First-principles data

the gas-phase dissociative electron attachment e⁻ + Ta(NtBu)(NEt2)2 → Ta(NtBu)(NEt2) + NEt2⁻ was studied in ωB97M-V//ωB97X-D3(BJ) (remark: not checked against measurements), where its thermodynamic threshold (T = 0 K) equals 3.30 eV.
Within ωB97M-V//ωB97X-D3(BJ), the gas-phase dissociation GaMe2(OH2) → GaMe(OH2) + CH3 (remark: not checked against measurements) is found to have a bond strength (BDE, 0 K) of 1.46 eV.